Simulation summary

Q: What does r2SCAN give for the CuSc/amorphous Al₂O₃ interface (remark: a learned potential made the glass; this method failed a lab check: effective work function on HfO₂)?
A: The effective workfunction Φ_eff is 3.402 eV.

Q: What does r2SCAN give for the TaZn/amorphous Al₂O₃ interface (remark: a learned potential made the glass; this method failed a lab check: effective work function on HfO₂)?
A: The effective workfunction Φ_eff is 3.954 eV.

Task: estimate the r2SCAN result for the crystalline AlTi/amorphous ZrO₂ interface, with 7 O/nm² at the interface (remark: a learned potential made the glass; this method failed its lab check).
Answer: effective workfunction Φ_eff 3.642 eV

Task: estimate the r2SCAN result for the NbV/amorphous ZrO₂ interface (remark: a learned potential made the glass; this method failed a lab check: effective work function on HfO₂).
Answer: effective workfunction Φ_eff 3.867 eV

Q: What does r2SCAN give for the largely disordered Ta₃Ca/amorphous HfO₂ interface, with 4.5 O/nm² at the interface (remark: a learned potential made the glass; this method failed its lab check)?
A: The effective workfunction Φ_eff is 3.489 eV.

Task: estimate the r2SCAN result for the crystalline Sc₃Zr/amorphous Al₂O₃ interface (remark: a learned potential made the glass; this method failed its lab check).
Answer: effective workfunction Φ_eff 3.227 eV

Task: estimate the r2SCAN result for the crystalline Ti₃MoC₄/amorphous HfSiO₄ interface, with 7 O/nm² at the interface (remark: a learned potential made the glass; this method failed its lab check).
Answer: effective workfunction Φ_eff 4.384 eV

Task: estimate the r2SCAN result for the Ta₃Co/amorphous HfO₂ interface (remark: a learned potential made the glass; this method failed a lab check: effective work function on HfO₂).
Answer: effective workfunction Φ_eff 3.773 eV

Q: What does r2SCAN give for the IrOs/amorphous ZrO₂ interface (remark: a learned potential made the glass; this method failed a lab check: effective work function on HfO₂)?
A: The effective workfunction Φ_eff is 4.659 eV.

Q: What does r2SCAN give for the AlGa/amorphous ZrO₂ interface (remark: a learned potential made the glass; this method failed a lab check: effective work function on HfO₂)?
A: The effective workfunction Φ_eff is 3.752 eV.

Q: What does r2SCAN give for crystalline Nb3W on amorphous ZrO2 with 4.5 O/nm² between them (remark: a learned potential made the glass; this method failed its lab check)?
A: The effective workfunction Φ_eff is 3.778 eV.

Task: estimate the r2SCAN result for Ca3Au on amorphous SiO2 (remark: a learned potential made the glass).
Answer: effective workfunction Φ_eff 3.160 eV and vacuum work function of the electrode cleaved from the insulator 2.683 eV

Q: What does r2SCAN give for the Al₃Zr/amorphous ZrO₂ interface (remark: a learned potential made the glass; this method failed a lab check: effective work function on HfO₂)?
A: The effective workfunction Φ_eff is 3.732 eV.

Q: What does r2SCAN give for the crystalline Mo₃AlN₄/amorphous Al₂O₃ interface, with 4.5 O/nm² at the interface (remark: a learned potential made the glass; this method failed its lab check)?
A: The effective workfunction Φ_eff is 5.138 eV.

Task: estimate the r2SCAN result for the crystalline AuW/amorphous Al₂O₃ interface, with 4.5 O/nm² at the interface (remark: a learned potential made the glass; this method failed its lab check).
Answer: effective workfunction Φ_eff 5.061 eV

Q: What does r2SCAN give for the TaZr/amorphous SiO₂ interface (remark: a learned potential made the glass)?
A: The effective workfunction Φ_eff is 3.662 eV, the vacuum work function of the electrode cleaved from the insulator is 3.393 eV and the unrelaxed work of separation is 2.770 J m⁻².

Q: What does r2SCAN give for the crystalline Hf₃Ti/amorphous ZrO₂ interface (remark: a learned potential made the glass; this method failed its lab check)?
A: The effective workfunction Φ_eff is 3.576 eV.

Q: What does r2SCAN give for the crystalline Nb₃V/amorphous ZrO₂ interface, with 7 O/nm² at the interface (remark: a learned potential made the glass; this method failed its lab check)?
A: The effective workfunction Φ_eff is 3.892 eV.

Q: What does r2SCAN give for the crystalline W₃Mo/amorphous HfO₂ interface (remark: a learned potential made the glass; this method failed its lab check)?
A: The effective workfunction Φ_eff is 3.968 eV.

Q: What does r2SCAN give for the MoSi₃/amorphous ZrO₂ interface (remark: a learned potential made the glass; this method failed a lab check: effective work function on HfO₂)?
A: The effective workfunction Φ_eff is 3.992 eV.

Task: estimate the r2SCAN result for the Tl₃Zr/amorphous SiO₂ interface (remark: a learned potential made the glass).
Answer: effective workfunction Φ_eff 3.763 eV, vacuum work function of the electrode cleaved from the insulator 3.720 eV and unrelaxed work of separation 0.074 J m⁻²

Q: What does r2SCAN give for the crystalline W₃Zr/amorphous ZrO₂ interface (remark: a learned potential made the glass; this method failed its lab check)?
A: The effective workfunction Φ_eff is 3.581 eV.

Task: estimate the r2SCAN result for the crystalline Zr₃WN₄/amorphous Al₂O₃ interface, with 2 O/nm² at the interface (remark: a learned potential made the glass; this method failed its lab check).
Answer: effective workfunction Φ_eff 3.726 eV

Task: estimate the r2SCAN result for the crystalline HfTiC₂/amorphous HfSiO₄ interface, with 2 O/nm² at the interface (remark: a learned potential made the glass; this method failed its lab check).
Answer: effective workfunction Φ_eff 3.848 eV